Task: estimate the r2SCAN meta-GGA result for Zr12Sn2RuO28(AsO4) [I-42m].
Answer: density 6.22 g/cm³ and cohesive energy 6.76 eV/atom